Calculations on a gain peak (mostly the Si-O stretch of O bonded to Al and Si) in the infrared difference spectrum (after less before, reacting groups only, field normal to the surface, 20 cm-1 line width) of the step O-SiMe3* + AlCl3 → O-AlCl2* + SiMe3Cl (earlier: SiMe3(NMe2) binds at O-H and loses NMe2 as HNMe2) on Q³ α-cristobalite SiO2(101) surface (4.9 SiOH nm⁻²) (1.6 nm² cell) with r2SCAN+rVV10 (remark: not checked against measurements; the product may have lower forms) yield a ΔI_IR gained per cell (equal-height single line) of 220 km/mol.
Calculations on a gain peak (mostly the antisymmetric deformation of CH3 bonded to Al and Mo) in the infrared difference spectrum (after less before, reacting groups only, field normal to the surface, 20 cm-1 line width) of the step AlHMe2 → AlMe2* + H* on bare Mo(110) (1.1 nm² cell) with r2SCAN+rVV10 (remark: not checked against measurements; the product may have lower forms) yield a ΔI_IR gained per cell (equal-height single line) of 2.8 km/mol.